DFT results

crystal & space group & case & functional & surface energy [J/m²] \\
\hline
Mo3Ge2Si4 & Immm & (010) surface & r²SCAN & 2.18 \\
VO2(OH) & P21/c & (001) surface & r²SCAN+U+rVV10 & 0.31 \\